compound; symmetry; system; theory; result
alpha-Al2O3; R-3c; interstitial Rh, charge +2, spin 1/2, about Ci symmetry, nucleus: Al with 6 O at 1.81 to 2.08 Å, 2.86 Å from the atom with the most spin, mean of 2 alike; HSE06; "quadrupole coupling eQVzz/h of ²⁷Al -2.48 MHz; field-gradient asymmetry η 0.59; net spin on the atom (in its Voronoi cell) -0.002 electrons; net p spin on the atom (in its PAW sphere) -0.001 electrons"
AlN (aluminum nitride); -; complex of substitutional O on the N site and substitutional Si on the Al site, charge -1, spin 1/2, about Cs symmetry, nucleus: Al with 1 O at 1.82 Å and 3 N at 1.90 to 1.98 Å, 2.87 Å from the atom with the most spin, mean of 2 alike; PBEsol on HSE06 geometries; "quadrupole coupling eQVzz/h of ²⁷Al -3.71 MHz; net spin on the atom (in its Voronoi cell) 0.111 electrons"